formula & symmetry & system & functional & remark & equilibrium activation energy for diffusion by the Al vacancy mechanism, relative to its most stable site (Al-rich limit) [eV] & Sc-rich equilibrium activation enthalpy of diffusion via V_Al, with its most stable site as the zero of energy [eV] \\
\hline
cubic Al3Sc & Pm-3m, no. 221 & manganese impurity atoms dissolved, Δμ_i ≤ 0 and vacancy E_f ≥ 0 as the only bounds on the rich limits, no limits from other compounds & RPBE on r2SCAN geometries & the same calculation in r2SCAN missed its lab check & 2.92 & 1.94 \\